r²SCAN predicts that LaRuGe (P4/nmm, #129) has a room-temperature resistivity of 69.6 μΩ·cm.
r²SCAN gives Mg2ZnTeO6 (P-1, #2) a net magnetization of 0.00 μB per atom.